First-principles data

Crystal; Space group; System; Functional; ⟨ε⊥⟩ [%]
chalcopyrite zinc tin nitride; -; -1% [001] uniaxial strain; DFT (r2SCAN); 0.405
SrCuO₆I; P312; +0.75% [1-100] uniaxial strain; hybrid DFT (HSE06); -0.239
rhombohedral barium bismuthate; -; -0.8% [0001] uniaxial strain; DFT (r2SCAN); 0.220
2H delafossite silver aluminate; -; +0.75% [1-100] uniaxial strain; DFT (r2SCAN); -0.134
SnSb₂Te₄; R-3m; -0.5% [1-100] uniaxial strain; r2SCAN+rVV10; 0.191
rhombohedral tungsten disulfide; -; +1.2% [1-100] uniaxial strain; r2SCAN+D3(BJ); -0.257
Ti-Cu compound Ti₃Cu₄; I4/mmm; -1% [001] uniaxial strain; DFT (r2SCAN); 0.343
10H-SiC; P3m1; -0.5% uniaxial strain along [0001]; DFT (r2SCAN); 0.041
ordered Mg₀.₇₅Cd₀.₂₅Te₀.₂₅S₀.₇₅; R3m; +0.5% [11-20] uniaxial strain; DFT (r2SCAN); -0.170
CsZnTlF4; I4mm; +2% uniaxial strain along [001]; DFT (r2SCAN); -0.382
1T-platinum diselenide; P-3m1; +1.5% [11-20] uniaxial strain; r2SCAN+D3(BJ); -0.878
VWCN; P3m1; +0.8% [11-20] uniaxial strain; DFT (r2SCAN); -0.164
ordered Ge₀.₂₅Si₀.₇₅C; P-4m2; +3% [001] uniaxial strain; DFT (r2SCAN); -0.679
Co2Zn2Ge; P-3m1; -1.6% uniaxial strain along [11-20]; DFT (r2SCAN); 0.539
BeO; P42/mnm; +1% uniaxial strain along [110]; hybrid DFT (HSE06); -0.181
CdHg₅Te₆ (cadmium mercury telluride); P3m1; +0.8% [0001] uniaxial strain; DFT (r2SCAN); -0.225